- BaMg<sub>4</sub>Pd (Pmma, #51): r²SCAN Drude plasma energy ħΩ_p 4.04 eV, rms Fermi velocity ⟨v_F²⟩^(1/2) 5.53 ×10⁵ m/s, product of resistivity and mean free path 17.9 ×10⁻¹⁶ Ω m², minimum plasma frequency 2.95 eV, maximum plasma energy ħω_p 4.49 eV, ρ × λ (best axis) 15.0 ×10⁻¹⁶ Ω m²
- Mg2RuZn3 (R-3m): r²SCAN Drude plasma energy ħΩ_p 3.58 eV, rms Fermi velocity ⟨v_F²⟩^(1/2) 4.87 ×10⁵ m/s, product of resistivity and mean free path 19.8 ×10⁻¹⁶ Ω m², minimum plasma frequency 3.44 eV, maximum plasma energy ħω_p 3.84 eV, ρ × λ (best axis) 18.1 ×10⁻¹⁶ Ω m²
- La<sub>4</sub>Re<sub>6</sub>O<sub>19</sub> (I23, #197): r²SCAN Drude plasma energy ħΩ_p 0.66 eV, rms Fermi velocity ⟨v_F²⟩^(1/2) 1.71 ×10⁵ m/s, product of resistivity and mean free path 200 ×10⁻¹⁶ Ω m²
- Pd5Au6 (Cmmm): r²SCAN Drude plasma energy ħΩ_p 4.74 eV, rms Fermi velocity ⟨v_F²⟩^(1/2) 5.13 ×10⁵ m/s, product of resistivity and mean free path 13.3 ×10⁻¹⁶ Ω m², minimum plasma frequency 4.48 eV, maximum plasma energy ħω_p 4.94 eV, ρ × λ (best axis) 12.8 ×10⁻¹⁶ Ω m²
- Ti<sub>6</sub>CoZn (I4/mmm, #139): r²SCAN Drude plasma energy ħΩ_p 2.19 eV, rms Fermi velocity ⟨v_F²⟩^(1/2) 1.93 ×10⁵ m/s, product of resistivity and mean free path 21.9 ×10⁻¹⁶ Ω m², minimum plasma frequency 1.70 eV, maximum plasma energy ħω_p 2.39 eV, ρ × λ (best axis) 18.9 ×10⁻¹⁶ Ω m²
- BiAuSe (P3m1): r2SCAN+rVV10 Drude plasma energy ħΩ_p 4.20 eV, rms Fermi velocity ⟨v_F²⟩^(1/2) 7.64 ×10⁵ m/s, product of resistivity and mean free path 23.2 ×10⁻¹⁶ Ω m², minimum plasma frequency 4.10 eV, maximum plasma energy ħω_p 4.38 eV, ρ × λ (best axis) 20.4 ×10⁻¹⁶ Ω m²
- Mg5Au4Sn (P4/mmm): r²SCAN Drude plasma energy ħΩ_p 7.90 eV, rms Fermi velocity ⟨v_F²⟩^(1/2) 12.5 ×10⁵ m/s, product of resistivity and mean free path 10.3 ×10⁻¹⁶ Ω m², minimum plasma frequency 6.92 eV, maximum plasma energy ħω_p 8.35 eV, ρ × λ (best axis) 9.38 ×10⁻¹⁶ Ω m²
- Mn<sub>2</sub>RuTe<sub>6</sub> (P-31m, #162): r2SCAN+rVV10 Drude plasma energy ħΩ_p 2.34 eV, rms Fermi velocity ⟨v_F²⟩^(1/2) 2.99 ×10⁵ m/s, product of resistivity and mean free path 30.0 ×10⁻¹⁶ Ω m², minimum plasma frequency 1.57 eV, maximum plasma energy ħω_p 2.64 eV, ρ × λ (best axis) 24.0 ×10⁻¹⁶ Ω m²
- Pt4B (I41/amd): r²SCAN Drude plasma energy ħΩ_p 5.59 eV, rms Fermi velocity ⟨v_F²⟩^(1/2) 6.24 ×10⁵ m/s, product of resistivity and mean free path 10.8 ×10⁻¹⁶ Ω m², minimum plasma frequency 5.29 eV, maximum plasma energy ħω_p 6.15 eV, ρ × λ (best axis) 8.93 ×10⁻¹⁶ Ω m²
- Zr<sub>3</sub>PdO (Cmcm, #63): r²SCAN Drude plasma energy ħΩ_p 2.99 eV, rms Fermi velocity ⟨v_F²⟩^(1/2) 3.40 ×10⁵ m/s, product of resistivity and mean free path 19.9 ×10⁻¹⁶ Ω m², minimum plasma frequency 2.44 eV, maximum plasma energy ħω_p 3.50 eV, ρ × λ (best axis) 15.7 ×10⁻¹⁶ Ω m²
- MnCu<sub>2</sub>Al<sub>3</sub> (P4/mmm, #123): r²SCAN Drude plasma energy ħΩ_p 5.53 eV, rms Fermi velocity ⟨v_F²⟩^(1/2) 7.92 ×10⁵ m/s, product of resistivity and mean free path 13.7 ×10⁻¹⁶ Ω m², minimum plasma frequency 5.25 eV, maximum plasma energy ħω_p 5.66 eV, ρ × λ (best axis) 12.8 ×10⁻¹⁶ Ω m²
- PdAg<sub>2</sub>Au<sub>2</sub> (P-1, #2): r²SCAN Drude plasma energy ħΩ_p 6.16 eV, rms Fermi velocity ⟨v_F²⟩^(1/2) 9.54 ×10⁵ m/s, product of resistivity and mean free path 12.9 ×10⁻¹⁶ Ω m², minimum plasma frequency 5.65 eV, maximum plasma energy ħω_p 6.41 eV, ρ × λ (best axis) 12.1 ×10⁻¹⁶ Ω m²
- LaPt<sub>2</sub>Zn<sub>3</sub> (P6/mmm, #191): r²SCAN Drude plasma energy ħΩ_p 5.74 eV, rms Fermi velocity ⟨v_F²⟩^(1/2) 7.51 ×10⁵ m/s, product of resistivity and mean free path 11.9 ×10⁻¹⁶ Ω m², minimum plasma frequency 4.15 eV, maximum plasma energy ħω_p 8.03 eV, ρ × λ (best axis) 6.64 ×10⁻¹⁶ Ω m²
- FeCo<sub>3</sub>Ga<sub>2</sub> (P-3m1, #164): r²SCAN Drude plasma energy ħΩ_p 3.63 eV, rms Fermi velocity ⟨v_F²⟩^(1/2) 4.95 ×10⁵ m/s, product of resistivity and mean free path 19.4 ×10⁻¹⁶ Ω m², minimum plasma frequency 0.31 eV, maximum plasma energy ħω_p 4.44 eV, ρ × λ (best axis) 13.0 ×10⁻¹⁶ Ω m²
- La<sub>3</sub>Ni<sub>3</sub>Cu (Cmcm, #63): r²SCAN Drude plasma energy ħΩ_p 2.72 eV, rms Fermi velocity ⟨v_F²⟩^(1/2) 2.94 ×10⁵ m/s, product of resistivity and mean free path 21.1 ×10⁻¹⁶ Ω m², minimum plasma frequency 2.46 eV, maximum plasma energy ħω_p 3.13 eV, ρ × λ (best axis) 16.5 ×10⁻¹⁶ Ω m²
- MgHf<sub>6</sub>In (P4/mmm, #123): r²SCAN Drude plasma energy ħΩ_p 2.57 eV, rms Fermi velocity ⟨v_F²⟩^(1/2) 2.41 ×10⁵ m/s, product of resistivity and mean free path 19.9 ×10⁻¹⁶ Ω m², minimum plasma frequency 2.55 eV, maximum plasma energy ħω_p 2.62 eV, ρ × λ (best axis) 19.8 ×10⁻¹⁶ Ω m²